DFT results

SnPt2S4Se2 [P3m1], neutral S vacancy (site 4 of 4), 36-atom cell, from the pure elements
functional: r2SCAN+D3(BJ)
energy of formation: 2.5 eV